Calculated properties

formula; space group; theory; result
La7PS5; Cmcm; r2SCAN+rVV10; "mean Bader charge on lanthanum atoms 1.39 e; mean Bader charge on phosphorus atoms -1.94 e; mean Bader charge on sulfur atoms -1.56 e"
NiPTe; Pmn21; DFT (r2SCAN); cell volume per atom 18 Å^3/atom